DFT results

## OH-terminated amorphous HfO$_2$ (6.7 OH nm⁻²), reaction O-H* + MoO2Cl2 → O-MoO2Cl* + HCl at a full inhibitor layer of acetylacetone (enol) (bound by Hacac + OH* → C5H7O2* + H2O; 3.3 per nm²), less one molecule per cell,, A = 1.19 nm², P = 10 Pa
transition-state theory on r2SCAN+rVV10 results
remark: not checked against measurements; from a constrained structure, not a true saddle; one patch of a glass that a learned potential made; the products lie above the transition state; with estimated vibrations
activation energy of the reaction from the adsorbed state, from the local Arrhenius slope at 400 °C: 0.40 eV
log₁₀ of the Arrhenius prefactor for the surface reaction starting from the adsorbed state, in s⁻¹, at 400 °C: 13.2
log10 k$_{fwd}$ (k$_{fwd}$ in s⁻¹, adsorbed reactant) at 400 °C: 10.2
lg of the reactive collision probability at the surface at 400 °C: -0.1

## bare (110) face of tungsten, reaction HfI4 → HfI3* + I* at a full inhibitor layer of butanethiol (bound by BuSH → C4H9* + S* + ½ H2; 2.7 per nm²), less one molecule per cell,, A = 1.48 nm², P = 10 Pa
transition-state theory on optB88-vdW//r2SCAN+rVV10 results
remark: not checked against measurements; from a constrained structure, not a true saddle; the inhibitors move aside, over an unknown barrier; with estimated vibrations
activation energy of the reaction from the adsorbed state, from the local Arrhenius slope at 250 °C: 0.03 eV
log10 k$_{fwd}$ (k$_{fwd}$ in s⁻¹, adsorbed reactant) at 250 °C: 12.9
decadic logarithm of the reverse reaction rate constant, k in s⁻¹, at 250 °C: 11.7
log10 of the one-way (forward) rate per site in s⁻¹ at 250 °C, with no reverse reaction: 3.9

## OH-terminated amorphous SiO$_2$ (4.1 OH nm⁻²), reaction [CHO2]* + MoCl5 → Cl* + [CHO2]MoCl4 at a full inhibitor layer of HCOOH (bound by HCOOH + OH* → CHO2* + H2O; 4.1 per nm²), less one molecule per cell,, A = 1.45 nm², P = 10 Pa
transition-state theory on optB88-vdW//r2SCAN+rVV10 results
remark: not checked against measurements; a higher saddle may lie on the way; an unconfirmed saddle; one patch of a glass that a learned potential made; the slab has a lower form; with estimated vibrations
activation energy of the reaction from the adsorbed state, from the local Arrhenius slope at 400 °C: 1.19 eV
log10 k$_{fwd}$ (k$_{fwd}$ in s⁻¹, adsorbed reactant) at 400 °C: 3.7
decadic logarithm of the reverse reaction rate constant, k in s⁻¹, at 400 °C: 8.2
lg of the reactive collision probability at the surface at 400 °C: -6.6

## a-Si$_3$N$_4$ slab terminated by NH$_2$ (4.3 nm⁻²) and NH (4.3 nm⁻²), reaction N-H* + HfCp(NMe2)3 → N-Hf(C5H5)(NMe2)2* + HNMe2 (HfCp(NMe2)3 = (cyclopentadienyl)tris(dimethylamido)hafnium) at a full inhibitor layer of 1,2,4-triazole (bound by triazole + NH2* → C2H2N3* + NH3; 3.4 per nm²), less one molecule per cell,, A = 1.16 nm², P = 10 Pa
transition-state theory on optB88-vdW//r2SCAN+rVV10 results
remark: not checked against measurements; a lower path may exist; an unconfirmed saddle; its edge-sharing tetrahedra may be unusually reactive; one patch of a glass that a learned potential made; the slab has a lower form; with estimated vibrations
activation energy of the reaction from the adsorbed state, from the local Arrhenius slope at 250 °C: 1.57 eV
log10 k$_{fwd}$ (k$_{fwd}$ in s⁻¹, adsorbed reactant) at 250 °C: -5.5
decadic logarithm of the reverse reaction rate constant, k in s⁻¹, at 250 °C: 11.2
lg of the reactive collision probability at the surface at 250 °C: -12.0

## OH-terminated amorphous Al$_2$O$_3$ (7.2 OH nm⁻²), reaction O-H* + AlMe2(OiPr) → O-AlMe(OiPr)* + CH4 (AlMe2(OiPr) = isopropoxodimethylaluminium) at a full inhibitor layer of aniline (bound by aniline + OH* → C6H6N* + H2O; 4.5 per nm²), less one molecule per cell,, A = 1.11 nm², P = 10 Pa
transition-state theory on optB88-vdW//r2SCAN+rVV10 results
remark: not checked against measurements; an unconfirmed saddle; one patch of a glass that a learned potential made; other bonds change too; the slab has a lower form; with estimated vibrations
activation energy of the reaction from the adsorbed state, from the local Arrhenius slope at 250 °C: 0.65 eV
log10 k$_{fwd}$ (k$_{fwd}$ in s⁻¹, adsorbed reactant) at 250 °C: 6.2
decadic logarithm of the reverse reaction rate constant, k in s⁻¹, at 250 °C: 2.3
lg of the reactive collision probability at the surface at 250 °C: -6.7

## bare TiN(100) surface, reaction [C4H7O]* + Ru(tmm)(CO)3 → [C4H7O]Ru(tmm)(CO)2* + CO (Ru(tmm)(CO)3 = tricarbonyl(trimethylenemethane)ruthenium) at a full inhibitor layer of butanal (bound by butanal → C4H7O* + ½ H2; 5.6 per nm²), A = 1.78 nm², P = 10 Pa
transition-state theory on rev-vdW-DF2//r2SCAN+rVV10 results
remark: not checked against measurements; an unconfirmed saddle; its electronic state is in doubt; with estimated vibrations
activation energy of the reaction from the adsorbed state, from the local Arrhenius slope at 250 °C: 3.07 eV
log10 k$_{fwd}$ (k$_{fwd}$ in s⁻¹, adsorbed reactant) at 250 °C: -18.3

## bare (0001) face of ruthenium, reaction Ru(chd)(CO)3 → C9H7O3Ru* + H* (by C-H scission; Ru(chd)(CO)3 = tricarbonyl(1,3-cyclohexadiene)ruthenium) at a full inhibitor layer of butanal (bound by butanal → C4H7O* + ½ H2; 3.8 per nm²), less one molecule per cell,, A = 1.57 nm², P = 10 Pa
transition-state theory on optB88-vdW//r2SCAN+rVV10 results
remark: not checked against measurements; an unconfirmed saddle; the inhibitors move aside, over an unknown barrier; with estimated vibrations
activation energy of the reaction from the adsorbed state, from the local Arrhenius slope at 250 °C: 0.87 eV
log10 k$_{fwd}$ (k$_{fwd}$ in s⁻¹, adsorbed reactant) at 250 °C: 4.7
decadic logarithm of the reverse reaction rate constant, k in s⁻¹, at 250 °C: -2.1
lg of the reactive collision probability at the surface at 250 °C: -7.5

## disordered RuO2 layer on Ru(0001), with 3.8 OH per nm² (a model of ruthenium's native oxide), reaction Ru(tmm)(CO)3 → Ru(tmm)(CO)2* + CO (Ru(tmm)(CO)3 = tricarbonyl(trimethylenemethane)ruthenium) at a full inhibitor layer of acetic acid (bound by AcOH + OH* → C2H3O2* + H2O; 3.8 per nm²), less one molecule per cell,, 1.57 nm² cell, gas at 10 Pa
transition-state theory on optB88-vdW//r2SCAN+rVV10 results
remark: not checked against measurements; from a constrained structure, not a true saddle; its electronic state is in doubt; one patch of a glass that a learned potential made; the reference layer relaxed to a lower form; the true top may be higher; with estimated vibrations
activation energy of the reaction from the adsorbed state, from the local Arrhenius slope at 250 °C: 1.39 eV
log10 k$_{fwd}$ (k$_{fwd}$ in s⁻¹, adsorbed reactant) at 250 °C: -0.9
lg of the reactive collision probability at the surface at 250 °C: -10.7

## OH-terminated amorphous Ta$_2$O$_5$ (4.7 OH nm⁻²), reaction OH* + Hacac → acac* + H2O (Hacac = acetylacetone (enol)), A = 1.27 nm², P = 10 Pa
transition-state theory on r2SCAN+rVV10 results
remark: this method missed its lab check on sticking probabilities; one patch of a glass that a learned potential made; the slab has a lower form
activation energy of the reaction from the adsorbed state, from the local Arrhenius slope at 250 °C: 0.24 eV
log₁₀ of the Arrhenius prefactor for the surface reaction starting from the adsorbed state, in s⁻¹, at 250 °C: 12.7
log10 k$_{fwd}$ (k$_{fwd}$ in s⁻¹, adsorbed reactant) at 250 °C: 10.4
decadic logarithm of the reverse reaction rate constant, k in s⁻¹, at 250 °C: 12.9
lg of the reactive collision probability at the surface at 250 °C: 0.0

## bare NiAl(110) surface, reaction RuCp2 → C10H9Ru* + H* (by C-H scission; RuCp2 = bis(cyclopentadienyl)ruthenium), A = 0.92 nm², P = 10 Pa
transition-state theory on optB88-vdW//r2SCAN+rVV10 results
remark: r2SCAN+rVV10 missed its lab check on sticking probabilities
activation energy of the reaction from the adsorbed state, from the local Arrhenius slope at 250 °C: 0.88 eV
log10 k$_{fwd}$ (k$_{fwd}$ in s⁻¹, adsorbed reactant) at 250 °C: 4.1
decadic logarithm of the reverse reaction rate constant, k in s⁻¹, at 250 °C: 6.6
lg of the reactive collision probability at the surface at 250 °C: -5.9

## OH-terminated amorphous TiO$_2$ (4.1 OH nm⁻²), reaction O-H* + Ru(dmbd)(CO)3 → O-Ru(CO)3(dmbd·H)* (Ru(dmbd)(CO)3 = tricarbonyl(2,3-dimethylbutadiene)ruthenium), A = 1.46 nm², P = 10 Pa
transition-state theory on r2SCAN+rVV10 results
remark: this method missed its lab check on sticking probabilities; a lower path may exist; one patch of a glass that a learned potential made
activation energy of the reaction from the adsorbed state, from the local Arrhenius slope at 250 °C: 0.76 eV
log₁₀ of the Arrhenius prefactor for the surface reaction starting from the adsorbed state, in s⁻¹, at 250 °C: 12.6
log10 k$_{fwd}$ (k$_{fwd}$ in s⁻¹, adsorbed reactant) at 250 °C: 5.3
decadic logarithm of the reverse reaction rate constant, k in s⁻¹, at 250 °C: 9.1
log10 of the one-way (forward) rate per site in s⁻¹ at 250 °C, with no reverse reaction: -0.1

## bare (111) face of copper, reaction HfCl4 → HfCl3* + Cl* at a full inhibitor layer of diethyl sulfide (bound by Et2S → C4H9S* + ½ H2; 2.7 per nm²), A = 1.48 nm², P = 10 Pa
transition-state theory on optB88-vdW//r2SCAN+rVV10 results
remark: not checked against measurements; a higher saddle may lie on the way; the inhibitors move aside, over an unknown barrier; with estimated vibrations
activation energy of the reaction from the adsorbed state, from the local Arrhenius slope at 250 °C: 0.42 eV
log10 k$_{fwd}$ (k$_{fwd}$ in s⁻¹, adsorbed reactant) at 250 °C: 9.1
decadic logarithm of the reverse reaction rate constant, k in s⁻¹, at 250 °C: 11.7
log10 of the one-way (forward) rate per site in s⁻¹ at 250 °C, with no reverse reaction: 3.7